[a collision-limit estimate on CCSD(T)//PBE0-D3(BJ)] gas-phase reaction SiMe3(OPh) → SiMe3 + OPh (remark: not checked against measurements): log10(k∞,max/s⁻¹) at 200 °C = -27.4, log10(k∞,max/s⁻¹) at 300 °C = -19.2, log10(k∞,max/s⁻¹) at 400 °C = -13.4
[a collision-limit estimate on ωB97M(2)//PBE0-D3(BJ)] the gas-phase reaction SbCl2(OSiMe3) → SbCl2 + OSiMe3 (remark: not checked against measurements): log10(k∞,max/s⁻¹) at 200 °C = -22.9, log10(k∞,max/s⁻¹) at 300 °C = -15.5, log10(k∞,max/s⁻¹) at 400 °C = -10.2
[a collision-limit estimate on ωB97M(2)//PBE0-D3(BJ)] gas-phase reaction Ge(NEt2)2 → Ge(NEt2) + NEt2 (remark: not checked against measurements): log10(k∞,max/s⁻¹) at 200 °C = -11.1, log10(k∞,max/s⁻¹) at 300 °C = -5.6, log10(k∞,max/s⁻¹) at 400 °C = -1.8
[a collision-limit estimate on r2SCAN-D4//PBE0-D3(BJ)] gas-phase reaction SiCl3(NEt2) → SiCl2(NEt2) + Cl (remark: not checked against measurements): log10(k∞,max/s⁻¹) at 200 °C = -32.0, log10(k∞,max/s⁻¹) at 300 °C = -23.4, log10(k∞,max/s⁻¹) at 400 °C = -17.4
[a collision-limit estimate on ωB97M-V//PBE0-D3(BJ)] the gas-phase reaction InF3(NCMe) → InF3 + MeCN, NCMe: acetonitrile (remark: not checked against measurements): log10(k∞,max/s⁻¹) at 200 °C = 4.9, log10(k∞,max/s⁻¹) at 300 °C = 7.0, log10(k∞,max/s⁻¹) at 400 °C = 8.4
[a collision-limit estimate on ωB97M-V//PBE0-D3(BJ)] gas-phase reaction BBr → B + Br (remark: not checked against measurements): log10(k∞,max/s⁻¹) at 200 °C = -31.3, log10(k∞,max/s⁻¹) at 300 °C = -23.1, log10(k∞,max/s⁻¹) at 400 °C = -17.4
[a collision-limit estimate on CCSD(T)//PBE0-D3(BJ)] the gas-phase reaction AlCl3(SMe2) → AlCl3 + Me2S (remark: not checked against measurements): log10(k∞,max/s⁻¹) at 200 °C = 4.9, log10(k∞,max/s⁻¹) at 300 °C = 7.2, log10(k∞,max/s⁻¹) at 400 °C = 8.8
[a collision-limit estimate on PBE0-D3(BJ)] the gas-phase reaction SbCl2(OiPr) → SbCl2 + OiPr (remark: not checked against measurements): log10(k∞,max/s⁻¹) at 200 °C = -13.1, log10(k∞,max/s⁻¹) at 300 °C = -7.3, log10(k∞,max/s⁻¹) at 400 °C = -3.3
[a collision-limit estimate on r2SCAN-D4//PBE0-D3(BJ)] gas-phase reaction SeCl(NCO) → SeCl + NCO (remark: not checked against measurements): log10(k∞,max/s⁻¹) at 200 °C = -9.2, log10(k∞,max/s⁻¹) at 300 °C = -4.6, log10(k∞,max/s⁻¹) at 400 °C = -1.4
[a collision-limit estimate on ωB97M(2)//PBE0-D3(BJ)] gas-phase reaction WBr5 → WBr4 + Br (remark: not checked against measurements; spin-orbit coupling is treated only roughly): log10(k∞,max/s⁻¹) at 200 °C = -5.8, log10(k∞,max/s⁻¹) at 300 °C = -2.0, log10(k∞,max/s⁻¹) at 400 °C = 0.7
[a collision-limit estimate on CCSD(T)//PBE0-D3(BJ)] gas-phase reaction Sb(iBu)3 → Sb(iBu)2 + iBu (remark: not checked against measurements): log10(k∞,max/s⁻¹) at 200 °C = -5.9, log10(k∞,max/s⁻¹) at 300 °C = -1.2, log10(k∞,max/s⁻¹) at 400 °C = 2.1
[a collision-limit estimate on ωB97M-V//PBE0-D3(BJ)] the gas-phase reaction [BH2Me]2 → 2 BH2Me (remark: not checked against measurements): log10(k∞,max/s⁻¹) at 200 °C = 5.0, log10(k∞,max/s⁻¹) at 300 °C = 7.5, log10(k∞,max/s⁻¹) at 400 °C = 9.2